Simulation summary

[harmonic transition-state theory on rev-vdW-DF2] the reaction H2O* → OH* + H* on Mo/N-terminated β-Mo2N(001) (remark: this method missed its lab check on barriers): log10 of the forward rate constant in s⁻¹ at 200 °C = 8.8, log10 of the forward rate constant in s⁻¹ at 300 °C = 9.4, log10 of the forward rate constant in s⁻¹ at 400 °C = 9.9, log10 of the reverse rate coefficient in s⁻¹ per surface site at 300 °C, for unit coverages of the reacting species = 3.1, log10 of the fraction of gas-phase collisions with the surface that lead to reaction at 300 °C = -0.1
[harmonic transition-state theory on RPBE//rev-vdW-DF2] bond scission in Si3H8* giving SiH3SiHSiH3* + H* on Si-terminated tetragonal MoSi2(112) after adsorption of an additional 16.9 Si atoms nm⁻², 1.24 nm² cell (remark: the surface itself rearranges; the layer rearranges into a lower form than its reference; the layer has a lower arrangement that the search missed; counts from the reactant's rearranged layer; the reactant is unbound in this method, so this means little): log10 of the forward rate constant in s⁻¹ at 200 °C = 6.3, log10 of the forward rate constant in s⁻¹ at 300 °C = 7.2, log10 of the forward rate constant in s⁻¹ at 400 °C = 7.9
[harmonic transition-state theory on rev-vdW-DF2] loss of one H atom from adsorbed CNH2 to the Mo(110) surface, leaving CNH* and H* (remark: this method missed its lab check on barriers): log10 of the forward rate constant in s⁻¹ at 200 °C = 3.3, log10 of the forward rate constant in s⁻¹ at 300 °C = 5.0, log10 of the forward rate constant in s⁻¹ at 400 °C = 6.3, log10 of the reverse rate coefficient in s⁻¹ per surface site at 300 °C, for unit coverages of the reacting species = -2.0
[harmonic transition-state theory on RPBE//rev-vdW-DF2] step from cyclo[C(CHCH3)CHCHCHCH]* and O* (initial state) to cyclo[C(CHCH2)CHCHCHCH]* and OH* (final state) on the Ru(10-11) facet: 200 °C forward rate constant per site at unit coverages, log10(k/s⁻¹) = -0.6, 300 °C forward rate constant per site at unit coverages, log10(k/s⁻¹) = 1.7, 400 °C forward rate constant per site at unit coverages, log10(k/s⁻¹) = 3.3, log10 of the reverse rate coefficient in s⁻¹ per surface site at 300 °C, for unit coverages of the reacting species = 4.5
[harmonic transition-state theory on r2SCAN+rVV10//rev-vdW-DF2] loss of one Cl atom from adsorbed AlCl3 to the surface, forming AlCl2* and Cl*, on Al-terminated CuAl2(001) (θ phase) (remark: the same calculation in rev-vdW-DF2 missed its lab check on barriers): log10 of the forward rate constant in s⁻¹ at 200 °C = 9.4, log10 of the forward rate constant in s⁻¹ at 300 °C = 10.0, log10 of the forward rate constant in s⁻¹ at 400 °C = 10.5, log10 of the reverse rate coefficient in s⁻¹ per surface site at 300 °C, for unit coverages of the reacting species = 10.2, log10 of the fraction of gas-phase collisions with the surface that lead to reaction at 300 °C = 0.0
[harmonic transition-state theory on RPBE//rev-vdW-DF2] reaction Ni(tmeda)Cl2* + Si* → Ni(tmeda)Cl* + SiCl* on Ni/Si-terminated NiSi(111), tmeda: tetramethylethylenediamine (remark: the surface itself rearranges; a much lower path may exist; only an estimate, as no saddle converged; further bonds break past the saddle): 200 °C forward rate constant per site at unit coverages, log10(k/s⁻¹) = -2.8, 300 °C forward rate constant per site at unit coverages, log10(k/s⁻¹) = -0.1, 400 °C forward rate constant per site at unit coverages, log10(k/s⁻¹) = 1.9, log10 of the reverse rate coefficient in s⁻¹ per surface site at 300 °C, for unit coverages of the reacting species = -12.0
[harmonic transition-state theory on rev-vdW-DF2] surface reaction Zn(acac)(ads) → Zn(ads) + acac(ads) on Cu(111), acac: acetylacetonate (remark: this method missed its lab check on barriers): log10 of the forward rate constant in s⁻¹ at 200 °C = 4.1, log10 of the forward rate constant in s⁻¹ at 300 °C = 5.7, log10 of the forward rate constant in s⁻¹ at 400 °C = 6.8, log10 of the reverse rate coefficient in s⁻¹ per surface site at 300 °C, for unit coverages of the reacting species = 12.1
[harmonic transition-state theory on r2SCAN+rVV10//rev-vdW-DF2] AlH2I* → AlHI* + H* on Al/Ni-terminated NiAl(110) (remark: the same calculation in rev-vdW-DF2 missed its lab check on barriers): log10 of the forward rate constant in s⁻¹ at 200 °C = 13.0, log10 of the forward rate constant in s⁻¹ at 300 °C = 13.1, log10 of the forward rate constant in s⁻¹ at 400 °C = 13.1, log10 of the reverse rate coefficient in s⁻¹ per surface site at 300 °C, for unit coverages of the reacting species = 9.7, log10 of the fraction of gas-phase collisions with the surface that lead to reaction at 300 °C = 0.0
[harmonic transition-state theory on RPBE//rev-vdW-DF2] surface reaction CHNH_ads → CH_ads + NH_ads over Rh(111): log10 of the forward rate constant in s⁻¹ at 200 °C = 1.9, log10 of the forward rate constant in s⁻¹ at 300 °C = 3.9, log10 of the forward rate constant in s⁻¹ at 400 °C = 5.2, log10 of the reverse rate coefficient in s⁻¹ per surface site at 300 °C, for unit coverages of the reacting species = -1.5
[harmonic transition-state theory on RPBE//rev-vdW-DF2] H loss from cyclic C(CHCH3)CHCHCHCH* to cyclic C(CHCH2)CHCHCHCH* and adsorbed H on Al-terminated RuAl(100): log10 of the forward rate constant in s⁻¹ at 200 °C = 0.8, log10 of the forward rate constant in s⁻¹ at 300 °C = 3.0, log10 of the forward rate constant in s⁻¹ at 400 °C = 4.6, log10 of the reverse rate coefficient in s⁻¹ per surface site at 300 °C, for unit coverages of the reacting species = 6.5, log10 of the fraction of gas-phase collisions with the surface that lead to reaction at 300 °C = -3.4
[harmonic transition-state theory on RPBE//rev-vdW-DF2] surface reaction CH3CH2OH(ads) + Cl(ads) → CH3CH2O(ads) + HCl(ads) on Ni(111): 200 °C forward rate constant per site at unit coverages, log10(k/s⁻¹) = 0.9, 300 °C forward rate constant per site at unit coverages, log10(k/s⁻¹) = 3.0, 400 °C forward rate constant per site at unit coverages, log10(k/s⁻¹) = 4.5, log10 of the reverse rate coefficient in s⁻¹ per surface site at 300 °C, for unit coverages of the reacting species = 10.1
[harmonic transition-state theory on rev-vdW-DF2] the reaction CO* → C* + O* on Si-terminated PtSi(011) (axes b < a < c) (remark: this method missed its lab check on barriers; the surface itself rearranges; a much lower path may exist): log10 of the forward rate constant in s⁻¹ at 200 °C = -11.6, log10 of the forward rate constant in s⁻¹ at 300 °C = -7.5, log10 of the forward rate constant in s⁻¹ at 400 °C = -4.7, log10 of the reverse rate coefficient in s⁻¹ per surface site at 300 °C, for unit coverages of the reacting species = 1.3, log10 of the fraction of gas-phase collisions with the surface that lead to reaction at 300 °C = -17.8
[harmonic transition-state theory on optB88-vdW//rev-vdW-DF2] reaction Ti(N(CH3)2)4* + H* → Ti(N(CH3)2)3* + HN(CH3)2* on Al-terminated γ-TiAl(110) (remark: the same calculation in rev-vdW-DF2 missed its lab check on barriers; a lower path, on which other bonds change too, may exist): 200 °C forward rate constant per site at unit coverages, log10(k/s⁻¹) = -3.7, 300 °C forward rate constant per site at unit coverages, log10(k/s⁻¹) = -0.7, 400 °C forward rate constant per site at unit coverages, log10(k/s⁻¹) = 1.5, log10 of the reverse rate coefficient in s⁻¹ per surface site at 300 °C, for unit coverages of the reacting species = -6.8
[harmonic transition-state theory on r2SCAN+rVV10//rev-vdW-DF2] surface reaction CCHCC_ads → CHC_ads + C2_ads over Ir(211) (remark: the same calculation in rev-vdW-DF2 missed its lab check on barriers): log10 of the forward rate constant in s⁻¹ at 200 °C = 2.4, log10 of the forward rate constant in s⁻¹ at 300 °C = 4.4, log10 of the forward rate constant in s⁻¹ at 400 °C = 5.8, log10 of the reverse rate coefficient in s⁻¹ per surface site at 300 °C, for unit coverages of the reacting species = -5.4
[harmonic transition-state theory on RPBE//rev-vdW-DF2] CH3CHCHC(CH3)O* → CH3CCHC(CH3)O* + H* on Al/Sc-terminated Al3Sc(111): log10 of the forward rate constant in s⁻¹ at 200 °C = 4.5, log10 of the forward rate constant in s⁻¹ at 300 °C = 6.0, log10 of the forward rate constant in s⁻¹ at 400 °C = 7.1, log10 of the reverse rate coefficient in s⁻¹ per surface site at 300 °C, for unit coverages of the reacting species = 4.6, log10 of the fraction of gas-phase collisions with the surface that lead to reaction at 300 °C = -6.4
[harmonic transition-state theory on rev-vdW-DF2] F atom transfer from adsorbed SiFCH3 to the Si-terminated TaSi2(10-12) surface, leaving SiCH3* (remark: this method missed its lab check on barriers; the surface itself rearranges): log10 of the forward rate constant in s⁻¹ at 200 °C = 10.4, log10 of the forward rate constant in s⁻¹ at 300 °C = 10.7, log10 of the forward rate constant in s⁻¹ at 400 °C = 11.0, log10 of the reverse rate coefficient in s⁻¹ per surface site at 300 °C, for unit coverages of the reacting species = 7.5
[harmonic transition-state theory on optB88-vdW//rev-vdW-DF2] SiICH2CHCH2* → SiCH2CHCH2* + I* on Co/Si-terminated CoSi(100) (remark: the same calculation in rev-vdW-DF2 missed its lab check on barriers): log10 of the forward rate constant in s⁻¹ at 200 °C = 8.4, log10 of the forward rate constant in s⁻¹ at 300 °C = 9.1, log10 of the forward rate constant in s⁻¹ at 400 °C = 9.5, log10 of the reverse rate coefficient in s⁻¹ per surface site at 300 °C, for unit coverages of the reacting species = 11.5
[harmonic transition-state theory on r2SCAN+rVV10//rev-vdW-DF2] SiBr3CH3* → SiBr2CH3* + Br* on Si-terminated TiSi(210) (b < c < a) (remark: the same calculation in rev-vdW-DF2 missed its lab check on barriers): log10 of the forward rate constant in s⁻¹ at 200 °C = 10.1, log10 of the forward rate constant in s⁻¹ at 300 °C = 10.5, log10 of the forward rate constant in s⁻¹ at 400 °C = 10.8, log10 of the reverse rate coefficient in s⁻¹ per surface site at 300 °C, for unit coverages of the reacting species = -3.4, log10 of the fraction of gas-phase collisions with the surface that lead to reaction at 300 °C = -0.2
[harmonic transition-state theory on rev-vdW-DF2] CHNH* → HCN* + H* on Al/Rh-terminated RhAl(110) (remark: this method missed its lab check on barriers; further bonds break past the saddle): log10 of the forward rate constant in s⁻¹ at 200 °C = 0.2, log10 of the forward rate constant in s⁻¹ at 300 °C = 2.7, log10 of the forward rate constant in s⁻¹ at 400 °C = 4.5, log10 of the reverse rate coefficient in s⁻¹ per surface site at 300 °C, for unit coverages of the reacting species = 1.9